Calculations on an N atom (in F4H2NW; bonded to 2 H and W) of the adsorbed product of the step O-WF5* + NH3 → O-WF4(NH2)* + HF (earlier: WF6 binds at O-H and loses F as HF) on α-cristobalite SiO2(101) surface with 4.9 single silanol groups per nm² (coverage 0.61 per nm²) with r2SCAN+rVV10 (remark: the product may have lower forms) yield a length of the shortest nitrogen–hydrogen bond of 1.01 Å, a distance from N to its farthest bonded H neighbor of 1.02 Å, a bond distance R(N–W) of 1.92 Å and a height relative to the topmost heavy atom of the surface before adsorption of 1.7 Å.

With r2SCAN+rVV10, we obtain for H2/m-HfO2(-111) (clean surface) (coverage 0.76 per nm², intact) a Bader net charge on the adsorbed molecule or its fragments of 0.01 e and a VL shift upon adsorption of -0.11 eV.

With rev-vdW-DF2//r2SCAN+rVV10, we obtain for the etch step *Ti + *OH + HF(g) + NH3(g) → *Ti-F + H2O(g) + NH3(g) (HF turning OH into H2O, with NH3 as the proton's relay) on hydroxylated anatase TiO2(001) surface with 4.7 terminal OH per square nanometre (1.28 nm² cell) (remark: not checked against measurements; a barrierless path may exist; a higher saddle may lie on the way; the saddle covers only a later part of the step) an activation barrier relative to the initial state of 0.13 eV, an energy of the TS referenced to the separated reactants of -1.41 eV and an overall activation barrier including product desorption (maximum energy increase from any state to a subsequent one) of 1.17 eV.

Calculations on a Ge-on-Be substitution (Ge_Be) in wurtzite BeO with DFT-r2SCAN yield a no. of unpaired electrons for defect charge -4 of 0.0, a Ge site-projected magnetic moment inside the PAW augmentation sphere, defect charge +1 of 0.27 Bohr magnetons, a Ge site-projected magnetic moment inside the PAW augmentation sphere, defect charge -1 of 0.35 Bohr magnetons and a Ge site-projected magnetic moment inside the PAW augmentation sphere, defect charge -3 of 0.32 Bohr magnetons.

Calculations on a Rh-on-Zr substitution (Rh_Zr) in ferroelectric orthorhombic ZrO2 with DD-RSH-CAM yield a free-to-bound emission linewidth at 300 K (hole capture in charge state -2) of 0.77 eV.

With ωB97X-D3(BJ), we obtain for gaseous NbO2Cl⁺ (doublet, cation of: chlorodioxoniobium) a q_Hirshfeld(Nb) of 1.30 e, a least positive oxygen partial atomic charge (Hirshfeld) of -0.20 e, a maximum Hirshfeld partial charge among the O atoms of -0.08 e, a q_Hirshfeld(Cl) of -0.01 e, a Nb Hirshfeld spin population of -0.10 and a minimum O atomic spin population (Hirshfeld) of 0.20.

With DFT-PBEsol, we obtain for NbRh (space group P4/mmm) (r2SCAN structure) (remark: the lattice has imaginary phonons at 295 K in one or more functionals) a ballistic conductance per unit area across the (001) plane of 1.18 ×10¹⁵ S/m², a ballistic conductance per unit area across the (100) plane of 1.20 ×10¹⁵ S/m², a ballistic conductance per unit area across the (110) plane of 1.29 ×10¹⁵ S/m², a ballistic conductance per unit area across the (101) plane of 1.32 ×10¹⁵ S/m² and a ballistic conductance per unit area across the (111) plane of 1.34 ×10¹⁵ S/m².

With HSE06+rVV10 on r2SCAN+rVV10 geometries, we obtain for single Sc atom on freestanding monolayer 1H-MoSe2 with a V_Mo defect (where it lands, in a periodic sheet of 80 atoms) an ε_HOMO relative to E_vac on the atom's side of -5.81 eV and an E_LUMO − E_vac (atom side) of -4.91 eV.

With rev-vdW-DF2 with spin-orbit coupling, we obtain for a 5-layer stack of BN in Ab Bc Ca Bc Ab stacking (sites lettered from the bottom, anions in capitals) (remark: not checked against measurements) a computed E_gap of 4.11 eV.

Calculations on the F-Mg pair (F_O–Mg_Al) in alpha-Al2O3 (in its lowest form at each charge) with DFT-HSE06 (remark: not checked against measurements) yield a lowest principal value of the force dipole tensor at defect charge q = 0 (positive when it dilates the crystal) of 5.8 eV, a P_2 (q = 0), elastic dipole tensor eigenvalue with P_1 ≤ P_2 ≤ P_3 (positive for expansion) of 7.2 eV and a maximum eigenvalue of the elastic dipole tensor P_ij for q = 0 (positive = expansive) of 10.4 eV.

Calculations on an F atom (bonded to Al of the surface; one of 2 alike) of reacted WF6 (split into F4W (on Al and N) and 2 × F (on Al)) on bare AlN (10-10) substrate (coverage 1.08 per nm²) with r2SCAN on r2SCAN+rVV10 geometries (remark: other products may be lower) yield a ground-state QTAIM charge of F of -0.86 e, a final-state partial charge on F from Bader analysis, including the charge of the core hole of -0.01 e and a Bader electron gain ΔN of the adsorbate in response to core ionization (overestimates the transferred charge) of 0.11.

Calculations on an F atom (bonded to W, and to Mg of the surface; one of 4 alike) of intact adsorbed WF6 on bare MgO (100) substrate (coverage 0.71 per nm²) with r2SCAN ΔSCF on r2SCAN+rVV10 geometries (remark: its lab check passed, but had no case like this; a bond of the surface opens; less sure, as electrons probably drifted into a level that the hole pulls down) yield a F 1s binding energy (referenced to the vacuum level of the adsorbate-free surface, calibrated to one measured line) of 690.50 eV.

Calculations on the gas-phase protolysis Ir(MeCp)(chd) + CH3OH → Ir(CH3O)(chd) + MeCpH (MeCpH: 1-methylcyclopentadiene, chd: 1,3-cyclohexadiene) with ωB97M-V//ωB97X-D3(BJ) (remark: this method missed its lab check on activation energies; the saddle lies below the separated products) yield a 298 K activation enthalpy for the singlet channel measured from the separated-reactant asymptote of 146.6 kJ mol⁻¹.

Calculations on the surface reaction SiH3N(CH3)2(ad) → N(CH3)2(ad) + SiH3(ad) on Si-terminated MoSi2(10-11) (hexagonal phase) with harmonic transition-state theory on r2SCAN+rVV10//rev-vdW-DF2 (remark: the same calculation in rev-vdW-DF2 missed its lab check on barriers) yield a 200 °C forward rate constant, log10(k/s⁻¹) of 7.9, a 300 °C forward rate constant, log10(k/s⁻¹) of 8.6, a 400 °C forward rate constant, log10(k/s⁻¹) of 9.1, a log10(k_rev/s⁻¹) at 300 °C, per site at unit coverages of -0.9 and a log10 of the reactive uptake coefficient per gas-surface collision at T = 300 °C of -2.9.

Calculations on a Ga atom (with a share of the trapped electrons; neighbours O at 1.90, 1.91 and 2.09 Å; nearest metal Ga at 2.54 Å; 1.79 Å from the defect) at an O vacancy holding one H (charge -1; as H on metal; the missing O was bonded to 2 Ga and 1 Zn; nearest metals Ga at 1.2 Å, Ga at 1.8 Å, Zn at 2.5 Å, Ga at 3.3 Å and Ga at 3.3 Å) in amorphous Ga-Zn oxide (Ga:Zn = 5:1) with DFT-r2SCAN (remark: such values missed their lab check; a learned potential made the glass; metals trap two of the electrons, and in HSE06 such forms are almost never as stable as charge +1) yield a nuclear quadrupole coupling constant C_Q of ⁷¹Ga of -31.5 MHz and a quadrupolar asymmetry of 0.74.

Calculations on gaseous nPrNH2 (name: propylamine) with ωB97X-D3(BJ) yield a zero-point vibrational energy (ZPVE) of 3.320 eV.